Calculated properties

[Boltzmann equation in r2SCAN] Cu2ZnSiSeS3 (Cm): off-diagonal share of κ_lat at 300 K with the r2SCAN meta-GGA = 1.71 %, lattice thermal conductivity anisotropy ratio κ_max/κ_min at 300 K (BTE, r2SCAN) = 1.16, lowest directional κ_L at 300 K (r2SCAN, phonon BTE) = 6.37 W/m·K, r2SCAN average phonon linewidth-to-frequency ratio at 300 K = 2.5 %, orientation-averaged phonon thermal conductivity at 300 K from r²SCAN Boltzmann transport calculations = 6.73 W/m·K